{"formula": "reaction Ti(N(CH3)2)2(C2H5)Cl* → Ti(N(CH3)2)2(C2H4)Cl* + H* on Al-terminated γ-TiAl(110)", "xc": "optB88-vdW//rev-vdW-DF2", "remark": "the same calculation in rev-vdW-DF2 missed its lab check; further bonds break past the saddle", "forward barrier E_a,fwd, referenced to the adsorbed reactant [eV]": 0.57}